Calculated properties

Formula	Space group	Case	Theory	Remark	Result
Si-adsorbed δ-Ni<sub>2</sub>Si(100) (Ni termination, axis order b < a < c)	-	1.05 nm² cell	optB88-vdW//rev-vdW-DF2	not checked against measurements	integral formation energy per adsorbate at 1.0 nm⁻², SiH<sub>4</sub>(g)/H<sub>2</sub>(g) references -0.53 eV; integral formation energy per adsorbate at 3.8 nm⁻², SiH<sub>4</sub>(g)/H<sub>2</sub>(g) references -0.51 eV; integral formation energy per adsorbate at 7.6 nm⁻², SiH<sub>4</sub>(g)/H<sub>2</sub>(g) references -0.50 eV; integral formation energy per adsorbate at 9.6 nm⁻², SiH<sub>4</sub>(g)/H<sub>2</sub>(g) references -0.44 eV; integral formation energy per adsorbate at 11.5 nm⁻², SiH<sub>4</sub>(g)/H<sub>2</sub>(g) references -0.42 eV; integral formation energy per adsorbate at 13.4 nm⁻², SiH<sub>4</sub>(g)/H<sub>2</sub>(g) references -0.40 eV
intralayer C interstitial in free-standing monolayer 1T-PtSe<sub>2</sub>	-	-	r2SCAN+rVV10	the same atoms are lower as another defect; not checked against measurements	formation energy when neutral (from graphite) 3.91 eV
a single Ru adatom on bare α-Al2O3(0001)	-	-	transition-state theory on PBEsol with r2SCAN+rVV10's prefactor	the same calculation in r2SCAN+rVV10 missed its lab check on barriers; functionals disagree on its spin	per-path rate constant for hopping in the lowest-barrier direction at 25 °C 5200 s⁻¹; per-path rate constant for hopping in the lowest-barrier direction at 100 °C 290000 s⁻¹; per-path rate constant for hopping in the lowest-barrier direction at 250 °C 2.8e+07 s⁻¹; per-path rate constant for hopping in the lowest-barrier direction at 400 °C 3.5e+08 s⁻¹
the gas-phase reaction YCl3(PH3) → YCl3 + PH3	-	-	ωB97M-V//PBE0-D3(BJ)	not checked against measurements	DH_298 (bond dissociation enthalpy) 78.9 kJ mol⁻¹; reaction free energy at 298 K and 1 bar 41 kJ mol⁻¹; reaction free energy at 500 K and 1 bar 12 kJ mol⁻¹; reaction free energy at 700 K and 1 bar -15 kJ mol⁻¹
cubic scandium(III) oxide	Ia-3	fluorine interstitial (F<sub>i</sub>), in the lowest form on its migration path	DFT (PBEsol)	not checked against measurements	lowest eigenvalue of the elastic dipole tensor in charge state -1, with the Fermi level at the VBM (positive for lattice expansion) 4.9 eV; intermediate principal value of the elastic dipole tensor (positive = expansive) for charge state -1, Fermi level at the VBM 8.5 eV; most positive principal value of the elastic dipole tensor for charge state -1, Fermi level pinned at the VBM (positive for an expansive defect) 8.5 eV
low-density amorphous InGaZnO<sub>4</sub> (5.24 g/cm³)	-	O atom (bonded to 2 In and 2 Zn; 3.08 Å from the defect) at interstitial H (charge -1; as H on metal; nearest metals In at 1.8 Å, In at 2.9 Å, Zn at 3.3 Å, In at 3.4 Å and Zn at 3.5 Å)	HSE06 on r2SCAN geometries	such values missed their lab check; a learned potential made the glass; usually not the lowest form at this charge	¹⁷O quadrupolar coupling constant C_Q 2.01 MHz
Cu (111), bare	-	reaction Hf(NMe2)4 → C8H23HfN4* + H* (by C-H scission; Hf(NMe2)4 = tetrakis(dimethylamido)hafnium) at a full inhibitor layer of pivalic acid (bound by tBuCOOH → C5H9O2* + ½ H2; 3.4 per nm²), 1.48 nm² cell, gas at 10 Pa	transition-state theory on rev-vdW-DF2//r2SCAN+rVV10	not checked against measurements; a product has no bond to the surface, and might desorb; the inhibitors move aside, over an unknown barrier; with estimated vibrations	decadic logarithm of the reverse reaction rate constant, k in s⁻¹, at 250 °C 7.9
amorphous In-Zn mixed oxide with a molar In-to-Zn ratio of 2:1	-	H on metal at interstitial H (charge -1)	LAK on r2SCAN geometries	such values missed their lab check, which had only other elements; a learned potential made the glass; some sites aren't minima in HSE06; most sites probably have a lower form	mean abs(C_Q) for ²H over 8 sites 0.056 MHz; smallest ²H NMR quadrupolar coupling magnitude C_Q in a set of 8 sites 0.035 MHz; magnitude of the ²H NQCC C_Q, highest of 8 sites 0.087 MHz; ²H NQCC (C_Q) magnitude scatter (1σ, N = 8 sites) 0.018 MHz; size of the quadrupole coupling C_Q of ²H (mean over the 4 sites where it's bonded to 2 In) 0.051 MHz; size of the quadrupole coupling C_Q of ²H (mean over the 3 sites where it's bonded to 1 In and 1 Zn) 0.063 MHz